Calculated properties

With r2SCAN+rVV10, we obtain for the reaction Hf(NEtMe)4 → Hf(NEtMe)3* + NEtMe* (Hf(NEtMe)4 = tetrakis(ethylmethylamido)hafnium) at a full inhibitor layer of butanal (bound by butanal → C4H7O* + ½ H2; 3.8 per nm²) on clean (0001) surface of ruthenium (surface cell area 1.57 nm²) (remark: not checked against measurements; from a constrained structure, not a true saddle; the inhibitors move aside, over an unknown barrier) an E_TS relative to the separated reactants of 1.65 eV, a ΔE‡ (from the adsorbed state) of 2.50 eV and an inhibitor-induced shift in transition-state energy (inhibited minus uninhibited surface, each at its best site) of 4.74 eV. Calculations on the reaction N-H* + TiCl4 → N-TiCl3* + HCl at a full inhibitor layer of acetylacetone (enol) (bound by Hacac + NH2* → C5H7O2* + NH3; 3.4 per nm²), less one molecule per cell, on amorphous Si3N4 surface with 4.3 NH2 nm⁻² and 4.3 NH nm⁻² (surface cell area 1.16 nm²) with optB88-vdW//r2SCAN+rVV10 (remark: not checked against measurements; its edge-sharing tetrahedra may be unusually reactive; one patch of a glass that a learned potential made; the slab has a lower form) yield an E_TS relative to the separated reactants of 0.92 eV, a ΔE‡ (from the adsorbed state) of 2.06 eV, an energy change of reaction from isolated reactants to adsorbed products of 0.78 eV and an overall reaction energy, separated reactants to separated products of 0.48 eV.